{"compound": "3C-silicon carbide", "system": "Ni substituting for Si, defect charge -1, spin magnetic moment 3 μB", "method": "PBEsol (partly with r²SCAN force constants) + T-matrix", "remark": "not checked against measurements; the defect's scattering is probably a little low; a charged defect's resonance can depend on the cell's size; leaves out scattering by the defect's spin or reorientation; from a small supercell, whose images affect the defect strongly", "lowest frequency of resonant phonon scattering, identified from phase shifts, sharp or broad [THz]": 5.7}